Computed values

| Compound | Symmetry | Case | Theory | Remark | Result |
|---|---|---|---|---|---|
| gaseous SeH(iPr) | - | name: hydrido(isopropyl)selenium | binary-encounter-Bethe (BEB) theory on Hartree-Fock orbitals with an ωB97M-V threshold | not checked against measurements | total electron-impact ionization cross section at 70 eV 12.6 Å²; total electron-impact ionization cross section at 100 eV 12.1 Å²; total electron-impact ionization cross section at 200 eV 9.28 Å²; total electron-impact ionization cross section at 500 eV 5.31 Å²; total electron-impact ionization cross section at 1000 eV 3.18 Å² |
| a 5-atom Au cluster on bare Si(100), with buckled dimers (p(2×2)) | - | lowest form found, unreacted with the surface | PBEsol | the same calculation in r2SCAN+rVV10 missed its lab check | energy per atom relative to the bulk metal -0.05 eV; binding energy per atom against free atoms (positive if bound) 3.78 eV |
| amorphous In-Ga-Zn oxide (In:Ga:Zn = 2:1:1) | - | O atom (bonded to 2 Ga and 1 Zn at 1.86 to 1.95 Å), defect-free, quenched sample 4 | LAK on r2SCAN geometries | such values missed their lab check; a learned potential made the glass | quadrupole coupling C_Q of ¹⁷O 4.37 MHz |
| surface reaction CoI* ⟶ Co* + I* on the Co/Si-terminated CoSi(100) slab | - | - | harmonic transition-state theory on RPBE//rev-vdW-DF2 | - | log10 of the forward rate constant in s⁻¹ (200 °C) 4.2; log10 of the forward rate constant in s⁻¹ (300 °C) 5.6; log10 of the forward rate constant in s⁻¹ (400 °C) 6.7; log10 of the backward rate constant in s⁻¹ (300 °C, per site at unit coverages) 11.7 |
| amorphous indium gallium zinc oxide with an atomic ratio of In:Ga:Zn = 5:1:6 | - | Zn atom (neighbours O at 1.90, 2.01, 2.02 and 2.05 Å; H at 1.71 Å; nearest metal Zn at 2.88 Å; 1.71 Å from the defect) at an O vacancy holding two H (charge +1; as two H on metals; the missing O was bonded to 2 In and 1 Ga; nearest metals Ga at 1.7 Å, In at 2.1 Å, Zn at 3.1 Å, In at 3.3 Å and Zn at 3.3 Å) | LAK on r2SCAN geometries | a learned potential made the glass; the structure isn't a minimum in HSE06; this form is never the stable one in HSE06 | net s spin on the atom (in its PAW sphere) -0.016 electrons; net p spin on the atom (in its PAW sphere) 0.002 electrons; net d spin on the atom (in its PAW sphere) 0.102 electrons |
| rutile-structured TiO2 with Ti-site co-substitution of 1 Al and 1 Ta per 8-f.u. supercell | - | lowest arrangement found, (001) film at +2% biaxial strain, space group Cm, the ideal rutile cell's axes a ≤ b | LDA | not checked against measurements; the cell is polar, so this may be a frozen ferroelectric's response; undoped rutile TiO2 comes out much too soft; includes local shifts around the defects | ionic polarization from formal charges 6.2 μC/cm² |
| HfZrO4 | Cmmm | As on Hf's site | r2SCAN with HSE06 band edges | the host's gap may be too narrow; this method missed its lab check | transition level above valence band (+1/-1) 2.65 eV; transition level below conduction band (+1/-1) 2.64 eV |
| single Cu adatom at an Bi-substituted B-type step of Cu(111), with every second edge atom replaced by Bi | - | - | PBEsol | the same calculation in r2SCAN+rVV10 missed its lab check on metal adatoms; the adatom is metastable, as it's lower once it enters or rearranges the surface; the adatom is partly embedded, or the surface buckles under it; the added element's arrangement is assumed | adsorption energy at the step's foot, from the free atom (negative if bound) -3.560 eV |